YScO₃–PbTiO₃ heterointerface grown on PbTiO₃(001) / a dielectric-dependent hybrid + SOC / valence-band offset (YScO₃ minus PbTiO₃) -1.116 eV / calculated Eg(YScO₃) 6.743 eV / calculated Eg(PbTiO₃) 2.467 eV
IrSi on Si(111), with segregated O / DFT-r2SCAN / interface energy -0.51 J/m²
PtSb on SiGe(110) / DFT-r2SCAN / interface energy 0.04 J/m²
amorphous ZrO₂/largely disordered AlHf interface, with 4.5 interfacial O atoms per nm² / DFT-r2SCAN (remark: a learned potential made the glass; this method failed its lab check) / effective work function (EWF) 3.514 eV
Pm3̄m CoGa(110)/P4₂/mnm RuIn₃(101) interface / r2SCAN+rVV10 (remark: this method failed a lab check: work of separation) / W_sep 2.42 J/m²
P4/mbm RbAlF4(100) on C2/c NdNbO4(110) / r2SCAN+rVV10 / W_sep 0.93 J/m² / shortest film–substrate distance 2.42 Å / dipole-induced potential shift at the interface -0.02 eV
P63/mmc PdTe(10-10) on Cmcm Fe3Al2Si4(010) / r2SCAN+rVV10 / W_sep 2.43 J/m² / shortest film–substrate distance 2.44 Å / contact potential difference Φ(PdTe) − Φ(Fe₃Al₂Si₄) 0.90 eV
Pnnm PtO₂(100) with a R3̄m SrCN₂(011̄2) overlayer / r2SCAN+rVV10 with HSE06 band edges / valence-band offset (SrCN₂ minus PtO₂) -0.27 eV / conduction-band offset (SrCN₂ minus PtO₂) 2.03 eV
film of Fm3̄m VH₂(110) on P2₁/c La₂SiO₅(010) / r2SCAN+rVV10 with HSE06 band edges (remark: this method failed a lab check: a barrier's change between two metals on one substrate) / n-type Schottky barrier height 1.90 eV / p-type Schottky barrier height 4.34 eV
Re(0001) on La2SiO5(100) (X1 oxyorthosilicate structure) / r2SCAN+rVV10 with HSE06 band edges / n-type Schottky barrier height 2.50 eV
amorphous HfO₂/crystalline IrRu interface, with 2 interfacial O atoms per nm² / DFT-r2SCAN (remark: a learned potential made the glass) / work function Φ of the detached electrode 5.708 eV / work of separation with slabs frozen at the interface geometry 1.627 J/m²
interface between Sr(111) and TiC(110) / r2SCAN+rVV10 / equilibrium interface separation deq 2.10 Å